Calculated properties

PBEsol gives a neutral Sc-on-Cd antisite in ScCdInO4 (R3m) (49-atom cell, from the pure elements) an E_form of -5.46 eV.
PBEsol gives Hf replacing Ti in titanium tungsten carbide TiWC (P3m1, no. 156) (1 in 9) a substitution energy of 0.30 eV.
PBE predicts that rock-salt lead selenide has a formation energy from the elements of -0.57 eV per atom. In the lab, it shows a formation enthalpy of -24.6 kcal/mol (clausthalite).
PBEsol gives a (11-20) film of PdAu (about 8 Å thick) (remark: doubtful) a thickness d from the bottommost to the topmost atom of 7.045 Å.
PBEsol gives a neutral F vacancy (site 2 of 2) in KFeF3 (I4/mcm) (30-atom cell) an average outward displacement of the defect's nearest neighbors of -0.128 Å and a maximum displacement of a host atom from its unrelaxed position of 0.149 Å.
LDA predicts that Li substituting for Zn (3-fold site) in Zn2SnGeO6 (R3) (12.5% Li) has a net magnetic moment of the simulation cell (spin only) of 0.989 μB and a max. atomic spin moment ms of 0.040 μB.
LDA gives a lanthanum sulfide(010) slab (Pnma, no. 62) (6.1 Å film) an ionization energy of 5.18 eV.
HSE06@PBE predicts that the (11-20) surface of wurtzite ZnTe (P63mc) (6.4 Å film) has an ionization energy of 5.94 eV. Experiment gives ZnTe (phase not stated) an ionisation energy of 5.76 eV (photothreshold).